Simulation summary

CsKAgSbCl6 (space group F-43m, #216)
functional: r2SCAN
electron band mass: 0.36 m_0

ScBiSb2Te6 (space group Cm, #8), 2D sheet, 2 layers
functional: r2SCAN+rVV10
remark: doubtful
electron band mass: 0.26 m_0

ordered InTe0.5Se0.5 (space group R3m, #160), 2D sheet, 2 layers
functional: PBE+D4
electron band mass: 0.14 m_0

Zn2HfSnO6 (space group Cm, #8)
functional: PBE
electron band mass: 0.29 m_0

BaSr2Sn3O9 (space group P-3m1)
functional: AM05
electron band mass: 0.17 m_0

AsPTe3 (space group C2/m, #12), 2D sheet, 3 layers
functional: PBE+D3(BJ)
electron band mass: 0.07 m_0

niobium oxide arsenate (NbAsO5) (space group Pnma, #62)
functional: PBE
electron band mass: 0.87 m_0

CsRbKScH6 (space group F-43m, #216)
functional: revTPSS
electron band mass: 0.83 m_0

scheelite-type lead molybdate
functional: PBEsol
electron band mass: 0.96 m_0

ordered Cd0.75Zn0.25Se0.5Te0.5 (space group Cm, #8)
functional: PBE
electron band mass: 0.05 m_0

ordered Al0.5In1.5PO5 (space group P1, #1)
functional: revPBE+D3(BJ)
remark: doubtful
electron band mass: 1.10 m_0

ordered Hg0.25Mg0.625Zn0.125S0.5Te0.5 (space group P1, #1)
functional: PBEsol
electron band mass: 0.13 m_0

SrPbHfTiO6 (space group Pmmm, #47)
functional: BLYP
electron band mass: 0.72 m_0

alpha-molybdenum ditelluride, 2D sheet, 3 layers
functional: r2SCAN+rVV10
electron band mass: 0.53 m_0

In3GaAl4P6As2 (space group Cm)
functional: PBEsol
electron band mass: 0.14 m_0

Al2Ga2PAs2Sb (space group P2)
functional: r2SCAN
electron band mass: 0.14 m_0

ordered Sc0.4In0.4Al0.1Ga0.1N (space group Pm, #6)
functional: r2SCAN
remark: doubtful
electron band mass: 0.55 m_0

ordered CsSnCl1.5Br1.5 (space group Amm2, #38)
functional: PBE
electron band mass: 0.20 m_0

ordered Ga0.8Al0.2Sb0.4As0.6 (space group Cm, #8)
functional: r2SCAN
electron band mass: 0.05 m_0

Sn4Ge4Te9S3 (space group P1)
functional: rVV10
remark: doubtful: the gap is so narrow that the bands may be inverted
electron band mass: 0.31 m_0

ordered W0.5Mo0.5S2 (space group Cm, #8)
functional: PBE+D3(BJ)
remark: doubtful
electron band mass: 0.71 m_0

Zn8Se3STe4 (space group I-4m2)
functional: PBE+D4
electron band mass: 0.10 m_0

ordered Sn0.75Ge0.25S0.25Se1.75 (space group Pm, #6), 2D sheet, 1 layer
functional: PBE+D3(BJ)
remark: doubtful
electron band mass: 0.36 m_0

WSeTe (space group P-3m1), sheet, 1 layer
functional: GLLB-SC
electron band mass: 0.35 m_0

ordered Ba0.25Ca0.75TiO3 (space group Im-3m, #229)
functional: r2SCAN
electron band mass: 0.60 m_0

rock salt magnesium selenide (space group Fm-3m, #225)
functional: r2SCAN
electron band mass: 0.30 m_0

Au3AsS3 (space group R3c, #161)
functional: LAK
electron band mass: 0.33 m_0

Sb2Se2Te (space group R-3m, #166)
functional: r2SCAN+D3(BJ)
electron band mass: 0.11 m_0

Y2Ni2BiSb (space group R3m)
functional: BLYP
electron band mass: 0.78 m_0

ordered Sc0.25In0.25Al0.5N (space group P2/m, #10)
functional: PBEsol
remark: doubtful
electron band mass: 0.54 m_0

ordered Ga0.2Al0.8P (space group I-4, #82)
functional: PBE
remark: doubtful
electron band mass: 0.34 m_0

manganese disulfide (MnS2) (space group P-1, #2), 2D sheet, 2 layers
functional: PBE+D3(BJ)
remark: doubtful
electron band mass: 3.91 m_0